Calculated properties

Calculations on Hf-site Na (Na_Hf) in monoclinic hafnia (total magnetic moment 1 μB for q = 0 and 0 μB for q = -1, metastable configuration at q = 0) with HISS (remark: such values missed their lab check) yield an emission width at 0 K (electron capture at charge 0) of 0.58 eV.